compound  symmetry  case  theory  remark  algebraically smallest eigenvalue of Pij, the elastic dipole tensor, in the -1 charge state with EF at the valence-band edge (positive if the crystal expands) [eV]  elastic dipole P_mid (intermediate eigenvalue, positive for outward expansion of the crystal), charge -1, EF = VBM [eV]  largest elastic dipole eigenvalue at charge -1, Fermi energy at the valence-band maximum (positive if the lattice expands) [eV]
α-Al2O3  R-3c  pair made of substitutional Ca on the Al site and substitutional Hf on the Al site, lowest-energy configuration for each charge state  HSE06  the supercell may bias an open shell's anisotropy; not checked against measurements  22.9  48.4  48.4